Formula; Space group; System; Theory; Result
monoclinic Ru2Nb2C3; #12; -1% biaxial strain in the (010) plane; r²SCAN; "longest distance from C to its first shell of neighbours 2.248 Å; strain normal to the (010) plane 0.821 %"
C; C2/m; -0.5% uniaxial strain along [100]; r²SCAN; "longest distance from C to its first shell of neighbours 1.585 Å; mean transverse strain 0.030 %"
monoclinic CH5NO2; #7; at 4 GPa; HSE06+D3; "longest distance from C to its first shell of neighbours 1.101 Å; change in volume -14.84 %"
triclinic C3H5NTe2; #2; -; HSE06+D3; longest distance from C to its first shell of neighbours 1.307 Å
α-carbon tetrafluoride; -; at 1 GPa; HSE06+D3; "longest distance from C to its first shell of neighbours 1.325 Å; change in volume -9.326 %"
monoclinic MeCN; #14; at 6 GPa; r2SCAN+D3(BJ); "longest distance from C to its first shell of neighbours 1.152 Å; change in volume -21.64 %"
triclinic C6H7FO3; #1; at 4 GPa; HSE06+D3; "longest distance from C to its first shell of neighbours 1.086 Å; change in volume -14.44 %"
monoclinic C6H8O5; #13; at 3 GPa; HSE06+D3; "longest distance from C to its first shell of neighbours 1.387 Å; change in volume -10.66 %"
Si5Ge6C; Pm; at 6 GPa; r²SCAN; "longest distance from C to its first shell of neighbours 2.175 Å; change in volume -5.724 %"